According to DFT-r2SCAN, Zn substituting for Ti at the (113) twin boundary in C54 TiSi2 (substituting on the most compressed Ti site, one solute atom per 0.72 nm², with a the shortest axis and c the longest) (remark: not checked against measurements) has a segregation energy E<sub>seg</sub> (zero: solute substituting in bulk TiSi<sub>2</sub>, negative: bound) of -0.24 eV. According to DD-PBE0 on HSE06 geometries, Zn on Al's site next to interstitial H in wurtzite AlN in P63mc (charge -1, spin 1/2, about Cs symmetry, nucleus: N with 4 Al at 1.88 to 1.91 Å, 2.33 Å from the atom with the most spin) (remark: this charge is never the stable one) has an a<sub>iso</sub>(¹⁴N) of 8.56 MHz, a ¹⁴N anisotropic hyperfine constant b (A∥ = a + 2b) of 2.92 MHz, a quadrupolar coupling constant C<sub>Q</sub> for nitrogen-14 of -0.09 MHz and a net spin within the atom's Voronoi cell of 0.052 electrons. According to RPBE//rev-vdW-DF2, the elementary step ZnF<sub>2</sub>* + * → ZnF* + F* on Pt(111) has an activation energy from the adsorbed reactant of 0.25 eV and an apparent activation barrier, referenced to the gas-phase reactant of -0.17 eV. According to DD-r2SCAN, Ni on Sn's site in rutile SnO2 in P42/mnm (net spin 1 μB at charge +1 and 0 μB at charge 0) (remark: a lower electronic state was found; such barriers missed their lab check, and real ones can be far lower) has a classical e⁻ capture barrier (CCD curve crossing, q<sub>initial</sub> = +1) of 0.77 eV, a Marcus barrier height for electron trapping at the defect with charge +1 of 0.80 eV, an E<sub>b</sub>,p (classical, CC diagram, q = 0 before capture) of 0.00 eV and an E<sub>b</sub> (Marcus), hole capture, q = 0 of 0.00 eV.